* am-InGaZnO₄, In atom (bonded to 4 O; 3.64 Å from the defect) at interstitial H (charge +1; as a hydroxyl; nearest metals Zn at 2.5 Å, Ga at 2.5 Å, In at 2.6 Å, In at 3.4 Å and In at 3.4 Å): HSE06 on r2SCAN geometries (remark: such values missed their lab check, which had only other elements; a learned potential made the glass) quadrupole coupling C_Q of ¹¹⁵In 208 MHz